## monoclinic Ge3Te4 (C2/m, No. 12), (010) facet, 9.9 Å thick
DFT-HSE06 results
remark: doubtful: it includes the strain energy of another functional's geometry
surface energy σ: 0.12 J/m^2

## tetragonal MoGeO4 (I41md, No. 109), (110) facet, 4.5 Å thick
DFT-r2SCAN results
surface energy σ: 1.00 J/m^2

## tetragonal NbHfAlO6 (P42nm, No. 102), (100) facet, 9.3 Å thick
rMS-RPBEl results
remark: doubtful: it includes the strain energy of another functional's geometry
surface energy σ: 0.87 J/m^2

## rhombohedral Co6NbTa6 (R-3m, No. 166), (10-11) facet, 4.2 Å thick
DFT-HSE06 results
remark: doubtful: it includes the strain energy of another functional's geometry
surface energy σ: 2.53 J/m^2

## orthorhombic CuMg2 (Fddd, No. 70), (010) facet, 6.7 Å thick
BEEF-vdW results
remark: doubtful: it includes the strain energy of another functional's geometry
surface energy σ: 1.02 J/m^2

## rhombohedral ordered Hg0.4Zn0.6Te (R3m, No. 160), (11-20) facet, 6.6 Å thick
DFT-PBEsol results
surface energy σ: 0.25 J/m^2

## Mn2Fe (C2/c), (001) surface, 7.8 Å film
DFT-r2SCAN results
surface energy σ: 2.92 J/m^2

## tetragonal Ni2Pt4CoFe (I4/mmm, No. 139), (100) facet, 3.8 Å thick
EAM (force field) results
surface energy σ: 2.64 J/m^2

## hexagonal Ga3Pd2Y3Ge (P-62m, No. 189), (10-10) facet, 6.4 Å thick
DFT-PBEsol results
surface energy σ: 1.48 J/m^2

## hexagonal InRhLa (P-62m, No. 189), (10-10) facet, 19.6 Å thick
r2SCAN+D3(BJ) results
surface energy σ: 1.31 J/m^2

## orthorhombic NiCr4 (Fmmm, No. 69), (010) facet, 7.7 Å thick
vdW-DF2 results
remark: doubtful: it includes the strain energy of another functional's geometry
surface energy σ: 2.37 J/m^2

## rhombohedral Al2PtSr (R-3m, No. 166), (11-20) facet, 10.8 Å thick
DFT-r2SCAN results
surface energy σ: 1.18 J/m^2

## tetragonal SnGa8 (I4/mmm, No. 139), (110) facet, 12.3 Å thick
DFT-r2SCAN results
surface energy σ: 0.54 J/m^2

## tetragonal CuNiV2 (P4/mmm, No. 123), (110) facet, 7.0 Å thick
r2SCAN+rVV10 results
surface energy σ: 2.87 J/m^2

## orthorhombic Ga3NP2 (Imm2, No. 44), (010) facet, 21.9 Å thick
r2SCAN+rVV10 results
surface energy σ: 1.07 J/m^2

## orthorhombic Mg2GeO4 (Pbam, No. 55), (110) facet, 8.9 Å thick
DFT-r2SCAN results
surface energy σ: 1.88 J/m^2

## tetragonal CuPd2Sc (I4/mmm, No. 139), (100) facet, 8.0 Å thick
BEEF-vdW results
remark: doubtful: it includes the strain energy of another functional's geometry
surface energy σ: 1.52 J/m^2

## monoclinic Ga2MnO4 (C2/m, No. 12), (110) facet, 14.3 Å thick
DFT-PBEsol results
remark: not the ground state
surface energy σ: 0.99 J/m^2

## YMoN3 (P21/m), (110) surface, 8.9 Å film
DFT-HSE06 results
surface energy σ: 0.87 J/m^2

## Ba4Sr3Ca2 (C2/m), (110) surface, 12.5 Å film
HISS+SOC results
remark: doubtful: it includes the strain energy of another functional's geometry
surface energy σ: 0.35 J/m^2

## cubic RuSr2H6 (Fm-3m, No. 225), (110) facet, 10.6 Å thick
TPSS results
remark: doubtful: it includes the strain energy of another functional's geometry
surface energy σ: 0.70 J/m^2

## IrCuO4 (I41md), (110) surface, 6.6 Å film
DFT-r2SCAN results
surface energy σ: 1.48 J/m^2

## tetragonal Si2C (I41/amd, No. 141), (110) facet, 6.9 Å thick
DFT-r2SCAN results
remark: doubtful: the reference from which the result counts may be unsound
surface energy σ: 2.10 J/m^2

## orthorhombic Cu5Pt6As (Immm, No. 71), (001) facet, 5.9 Å thick
DFT-PBEsol results
surface energy σ: 2.20 J/m^2

## ZnAlAsS (R3m), (11-20) surface, 7.8 Å film
DFT (LDA) results
remark: doubtful: it includes the strain energy of another functional's geometry
surface energy σ: 0.78 J/m^2

## tetragonal Rb2TeBr4I2 (I4/m, No. 87), (101) facet, 12.7 Å thick
r2SCAN+rVV10 results
surface energy σ: 0.14 J/m^2

## Ni3Ti-type Pt3Ti, (0001) facet, 4.5 Å thick
optB88-vdW results
remark: doubtful: it includes the strain energy of another functional's geometry
surface energy σ: 1.92 J/m^2

## orthorhombic Ni6Pt5Mn (Cmmm, No. 65), (010) facet, 5.6 Å thick
PET-OMat-S (machine-learned potential) results
surface energy σ: 2.04 J/m^2

## MgLa2Y (C2/m), (100) surface, 13.1 Å film
HISS results
remark: doubtful: it includes the strain energy of another functional's geometry
surface energy σ: 0.81 J/m^2

## cubic AlPtFeHf (F-43m, No. 216), (110) facet, 10.9 Å thick
mBEEF results
remark: doubtful: it includes the strain energy of another functional's geometry
surface energy σ: 1.95 J/m^2

## trigonal Cu2AgRu (P3m1, No. 156), (11-20) facet, 8.0 Å thick
BEEF-vdW results
remark: doubtful: it includes the strain energy of another functional's geometry
surface energy σ: 1.34 J/m^2

## rhombohedral ordered HfAs0.5P0.5 (R3m, No. 160), (11-20) facet, 9.1 Å thick
r2SCAN+SOC results
remark: doubtful: it includes the strain energy of another functional's geometry
surface energy σ: 1.84 J/m^2